Simulation summary

* SiC (silicon carbide) [P63/mmc, hexagonal]: PET-OMat-S (machine-learned potential) energy relative to the P3m1 structure 337.7 meV/atom
* zincblende SiGe [F-43m, cubic]: PBEsol (remark: doubtful: it includes the strain energy of another functional's geometry) energy relative to the P3m1 structure 3.68 meV/atom